Simulation summary

- Y[B(OH)4](SO4)·2H2O in P-1: r²SCAN + SOC valence spin splitting 0.00 meV, valence spin splitting coefficient α 0.00 eV Å, conduction spin splitting 0.00 meV, conduction spin splitting coefficient α 0.00 eV Å
- Chevrel phase CaMo₆Se₈: r2SCAN resistivity times mean free path along worst axis 70.6 ×10⁻¹⁶ Ω m²
- BaHo2ZnO5 in Pnma: r2SCAN bulk modulus 144 GPa
- monoclinic NaTlCrO₄ in No. 11: r2SCAN field gradient Vzz (Cr) 0.60 ×10²¹ V/m², field gradient's asymmetry (Cr) 0.28, quadrupole coupling size (Cr) 2.19 MHz, highest NQR line (Cr) 1.11 MHz